First-principles data

HISS run on NaO3Cl in P213 finished: calculated minimum direct energy gap = 8.592 eV
PBEsol run on YHOSe in P2_1/m, (100) surface plane, 20.6 Å thick finished: E_vac − E_CBM = 3.12 eV
r²SCAN run on strontium palladium gold arsenide SrPdAuAs2 in P4/nmm, (100) surface plane, 6.7 Å thick finished: density of states within about 0.2 eV of the Fermi energy = 0.639 states/eV per atom
PBEsol run on iron germanide Fe4Ge, thin film exposing the (110) face, roughly 9 Å in thickness, outermost Fe sites occupied by Mo finished: density of states within about 0.2 eV of the Fermi energy = 0.949 states/eV per atom, spin polarization near E_F = -8.43 %, maximum spin magnetic moment on a single atom = 2.258 μB
r²SCAN run on Hf-Pt-Zn compound HfPtZn in Cmcm, (100) surface plane, 6.5 Å thick (remark: doubtful) finished: density of states within about 0.2 eV of the Fermi energy = 0.640 states/eV per atom
HSE03 run on Ti-V compound TiV3 in P4/nmm, (100) surface plane, 8.9 Å thick finished: calculated VBM–CBM gap = 0.00 eV
HISS run on Fe-Co compound Fe5Co3 in I4/mmm, (100) surface plane, 5.9 Å thick (remark: doubtful: it includes the strain energy of another functional's geometry) finished: surface energy σ = 2.22 J/m²
MS0 run on manganese aluminum silicide Mn3Al9Si in P6_3/mmc, vanadium incorporated on the Mn sublattice, substitution level 1/6 finished: energy of substitution = 0.24 eV
PBEsol+DMFT run on Hf3Mn2Ir in P4/mmm, (110) surface, 8.9 Å film finished: maximum PM-phase persistent d-shell moment = 2.291 μB, highest instantaneous on-site magnetic moment of the d electrons = 2.816 μB
HSE03 run on ordered Sn0.3Ge0.6Si0.1 in Cm finished: density of states within about 0.4 eV of the Fermi energy = 0.020 states/eV per atom
MACE-MPA-0 (machine-learned potential) run on V-Co-Zn compound V2Co2Zn in P4/mbm (remark: without LO-TO splitting) finished: maximum zone-center phonon frequency (no LO-TO splitting) = 266 cm-1
r²SCAN run on Yb-Pd-Cu compound YbPdCu4 in F-43m, Ca incorporated on the Yb sublattice (Ca(Yb)), substitution level 1/4 (remark: doubtful) finished: energy of substitution = 0.54 eV